With DD-RSH-CAM, we obtain for Na substituting for Si (Na_Si) in 3C-SiC in F4̄3m an acceptor ionization energy (0/−) of 1.84 eV, a transition level ε(0/−) measured down from the CBM of 0.60 eV, a transition level ε(−/2−) measured from the VBM of 2.12 eV and a transition level ε(−/2−) measured down from the CBM of 0.32 eV. Calculations on Ni adatom on free-standing monolayer phosphorene with HSE06 (remark: such values missed their lab check) yield a transition level ε(+/0) measured from the VBM of 0.31 eV, a donor ionization energy (+/0) of 1.29 eV and an absolute (+1/0) transition level (vacuum level = 0) of -5.15 eV. With DD-RSH-CAM, we obtain for interstitial Co (Coᵢ) in c-BN (remark: a lower state may be missing; less sure for a partly filled d or f shell; this method missed its lab check) a transition level ε(2+/+) measured from the VBM of 1.19 eV, a transition level ε(2+/+) measured down from the CBM of 5.36 eV, a transition level ε(+/0) measured from the VBM of 4.88 eV, a donor ionization energy (+/0) of 1.66 eV, an acceptor ionization energy (0/−) of 5.62 eV and a transition level ε(0/−) measured down from the CBM of 0.92 eV. With DD-r2SCAN, we obtain for the Al-F pair (Al_La–F_O) in hexagonal La₂O₃ in P3̄m1 (in its lowest form at each charge) (remark: not checked against measurements) a transition level ε(+/0) measured from the VBM of 5.20 eV, a dε(+1/0)/dP, referenced to the VBM of 7 meV/GPa and a pressure coefficient of EC − ε(+1/0) of -4 meV/GPa.